Computed values

PBE predicts that SnSi4Ge5 in R3m, rhombohedral has a density of states within about 0.2 eV of the Fermi level of 0.057 states/eV per atom.

rSCAN gives MoSn2S6 in C2/m, monoclinic ((001)-plane biaxial strain: -3.6%) a density of states within about 0.2 eV of the Fermi level of 0.278 states/eV per atom, a spin polarisation near the Fermi level of 37.64 % and a largest spin moment on one atom of 1.130 μB.

RPBE gives ZrTiNbN3 in Imm2, orthorhombic a density of states within about 0.2 eV of the Fermi level of 0.412 states/eV per atom.

PBE gives CoNi2Al6 in P-3m1 a density of states within about 0.2 eV of the Fermi level of 0.560 states/eV per atom.